When a Zn atom (neighbours O at 1.93, 2.00, 2.15 and 2.17 Å; H at 1.73 Å; nearest metal Ga at 2.74 Å; 1.73 Å from the defect) at an O vacancy holding one H (charge 0; as H on metal; the missing O was bonded to 2 Ga and 1 Zn; nearest metals Ga at 1.8 Å, Zn at 2.0 Å, Ga at 2.4 Å, Zn at 2.5 Å and Zn at 3.1 Å) in amorphous InGaZnO_x (In/Ga/Zn molar ratio 1/3/6) is calculated with DFT (r2SCAN) (remark: not checked against measurements; a learned potential made the glass; it may ionize in a larger cell; the isotropic part lacks core polarization; this form is never the stable one in HSE06), the isotropic ⁶⁷Zn hyperfine coupling is 73.5 MHz, the principal ⁶⁷Zn hyperfine value (smallest in size) is 69.0 MHz, the principal ⁶⁷Zn hyperfine value (middle in size) is 69.4 MHz and the principal ⁶⁷Zn hyperfine value (largest in size) is 82.1 MHz.
We ran HSE06 on r2SCAN geometries on an O atom (bonded to 1 In and 2 Ga; 3.15 Å from the defect) at an O vacancy (charge 0; the missing O was bonded to 1 In and 2 Ga; nearest metals Ga at 1.5 Å, Ga at 1.7 Å, In at 2.4 Å, In at 3.2 Å and Ga at 3.6 Å) in amorphous phase of InGaZnO4 (3 K/ps quench) (remark: such values missed their lab check; a learned potential made the glass) and found that its quadrupole coupling C_Q of ¹⁷O is 6.37 MHz.
We ran r2SCAN+rVV10 on the reaction S(g) → S(surface) on Ni(111) + 19.2 S/nm² (adsorbed on the bare surface) (0.62 nm^2 surface supercell) (remark: this method missed its lab check; a rebuilt layer, which a real surface needn't reach; its electronic state is in doubt) and found that its mean reaction energy (from zero up to this coverage) is -4.33 eV.
We ran HSE06 on r2SCAN geometries on a Ga atom (bonded to 5 O; 3.42 Å from the defect) at an O vacancy holding one H (charge -1; as H on metal; the missing O was bonded to 3 Ga; nearest metals Ga at 1.5 Å, Ga at 1.7 Å, Ga at 2.1 Å, Ga at 3.2 Å and Ga at 3.4 Å) in a-GaZnO (Ga:Zn = 5:1) (remark: such values missed their lab check; a learned potential made the glass; metals trap two of the electrons, and in HSE06 such forms are almost never as stable as charge +1) and found that its quadrupole coupling C_Q of ⁷¹Ga is 12.3 MHz.